[r²SCAN] Cu₂BaO₂ (I4₁/amd): net magnetic moment = 0.00 μB/atom
[r²SCAN] RhTlO₃ (Fd3̄m): net magnetic moment = 0.00 μB/atom
[r²SCAN+rVV10] YNiTiS5 (P-1): net magnetic moment = 0.00 μB/atom
[r²SCAN+rVV10] ScNbF7 (P42/mnm) (remark: the magnetic order is undecided): net magnetic moment = 0.06 μB/atom
[r²SCAN] Zr2TaFe6 (R-3m): net magnetic moment = 1.28 μB/atom
[r²SCAN+U] NbTi₂O₅ (Pca2₁) (remark: the magnetic order is undecided): net magnetic moment = 0.12 μB/atom
[r²SCAN] AlCa₃As₃ (Cmce): net magnetic moment = 0.00 μB/atom
[r²SCAN] Hf3B (Pnma): net magnetic moment = 0.00 μB/atom